| Compound | Space group | Method | Result |
|---|---|---|---|
| monoclinic Pb₂Cu₃Cl₈ | C2/m | HSE | theoretical band gap 0.11 eV |
| amorphous arsenic-tellurium-sulfur (7 at.% As, 20 at.% Te and 73 at.% S) | - | r²SCAN | static dielectric constant 7.747 |